DFT results

Calculations on a (001)-oriented bcc tantalum metal surface (11.5 Å thick layer) with DFT (PBE) yield a work function of 3.83 eV. In experiments on the (001) surface of Ta (Im-3m), the work function is 4.15 eV (single crystal, (001) face).
With DFT (PBEsol), we obtain for the (11-20) surface of Ge3C [P63mc] (5.5 Å film) a work function of 4.60 eV.
With DFT-LDA, we obtain for the (100) surface plane of TiSi (titanium monosilicide) [Cmmm] (10.9 Å thick layer) a work function of 4.07 eV.
With DFT (PBE), we obtain for the (110) surface plane of PdNiGaAl intermetallic [P4mm] (8.3 Å thick layer) a work function of 4.57 eV.
Calculations on the (010) surface plane of titanium ruthenium oxide TiRuO4 [Cmmm] (6.6 Å thick layer) with DFT (r2SCAN) yield a work function of 5.74 eV.
Calculations on a (110)-oriented CaF2-type nickel disilicide surface (17.3 Å thick layer) with DFT (PBE) yield a work function of 4.65 eV. In experiments on NiSi2 (Fm-3m), the work function is 5.03 eV.
Calculations on the (100) surface plane of Ti2NiSn intermetallic [Ama2] (9.1 Å thick layer) with DFT (PBE) yield a work function of 4.15 eV.
With DFT (PBE), we obtain for the (100) surface plane of rhodium iridium oxide RhIrO4 [Cmmm] (9.6 Å thick layer) a work function of 6.31 eV.